## OsBiSe (No. 14)
r²SCAN results
electron occupation of the 4p subshell per selenium atom: 4.2
normalized first moment of the occupied Se 4p projected density of states about the VBM: -4.56 eV

## Ba2Bi2CuZnF14 (C2/c)
r2SCAN+U results
electron occupation of the 3d subshell per copper atom: 9.1
normalized first moment of the occupied Cu 3d projected density of states about the VBM: -2.68 eV
electron occupation of the 3d subshell per zinc atom: 9.9
normalized first moment of the occupied Zn 3d projected density of states about the VBM: -3.56 eV
electron occupation of the 2p subshell per fluorine atom: 5.7
normalized first moment of the occupied F 2p projected density of states about the VBM: -2.56 eV

## Pt4BaSb6 (No. 15)
r2SCAN+rVV10 results
electron occupation of the 5p subshell per antimony atom: 3.4
normalized first moment of the occupied Sb 5p projected density of states about the VBM: -3.52 eV

## Ca2FeIr2 (Immm)
r²SCAN results
electron occupation of the 3d subshell per iron atom: 6.6
occupied Fe 3d band centre relative to EF: -2.95 eV
electron occupation of the 5d subshell per iridium atom: 8.4
occupied Ir 5d band centre relative to EF: -2.63 eV

## CaInGa (P63mc)
r²SCAN results
electron occupation of the 4p subshell per gallium atom: 2.6
occupied Ga 4p band centre relative to EF: -2.80 eV

## Os2PrB2 (No. 70)
r²SCAN results
electron occupation of the 5d subshell per praseodymium atom: 2.0
occupied Pr 5d band centre relative to EF: -2.71 eV
electron occupation of the 5d subshell per osmium atom: 6.9
occupied Os 5d band centre relative to EF: -2.83 eV
electron occupation of the 2p subshell per boron atom: 2.5
occupied B 2p band centre relative to EF: -3.57 eV

## PaCe2Rb3Te6 (No. 12)
r2SCAN+rVV10 results
electron occupation of the 5f subshell per protactinium atom: 2.0
occupied Pa 5f band centre relative to EF: -0.75 eV
electron occupation of the 5s subshell per tellurium atom: 1.7
occupied Te 5s band centre relative to EF: -11.54 eV
electron occupation of the 5p subshell per tellurium atom: 4.7
occupied Te 5p band centre relative to EF: -3.20 eV

## C26H20Eu2N4O18 (No. 2)
r2SCAN+rVV10 results
electron occupation of the 2p subshell per nitrogen atom: 2.6
normalized first moment of the occupied N 2p projected density of states about the VBM: -7.04 eV
electron occupation of the 1s subshell per hydrogen atom: 0.6
normalized first moment of the occupied H 1s projected density of states about the VBM: -6.10 eV
electron occupation of the 5d subshell per europium atom: 1.1
normalized first moment of the occupied Eu 5d projected density of states about the VBM: -4.07 eV

## InLa12Si6 (No. 204)
r²SCAN results
electron occupation of the 5d subshell per lanthanum atom: 2.1
occupied La 5d band centre relative to EF: -1.49 eV
electron occupation of the 4f subshell per lanthanum atom: 0.1
occupied La 4f band centre relative to EF: -1.34 eV
electron occupation of the 5s subshell per indium atom: 1.3
occupied In 5s band centre relative to EF: -5.06 eV

## FeMg30CuO32 (No. 123)
r2SCAN+U results
electron occupation of the 3d subshell per copper atom: 9.3
normalized first moment of the occupied Cu 3d projected density of states about the VBM: -3.18 eV
electron occupation of the 3d subshell per iron atom: 6.2
normalized first moment of the occupied Fe 3d projected density of states about the VBM: -3.35 eV
electron occupation of the 2p subshell per oxygen atom: 5.5
normalized first moment of the occupied O 2p projected density of states about the VBM: -4.05 eV

## Ga2PtRhTi2 (No. 187)
r²SCAN results
electron occupation of the 3d subshell per titanium atom: 2.8
occupied Ti 3d band centre relative to EF: -2.05 eV
electron occupation of the 4d subshell per rhodium atom: 8.3
occupied Rh 4d band centre relative to EF: -2.92 eV
electron occupation of the 5d subshell per platinum atom: 8.9
occupied Pt 5d band centre relative to EF: -4.16 eV

## Al6Cu3Ni (No. 156)
r²SCAN results
electron occupation of the 3d subshell per nickel atom: 8.9
occupied Ni 3d band centre relative to EF: -2.93 eV
electron occupation of the 3d subshell per copper atom: 9.7
occupied Cu 3d band centre relative to EF: -4.75 eV
electron occupation of the 3p subshell per aluminum atom: 2.4
occupied Al 3p band centre relative to EF: -4.38 eV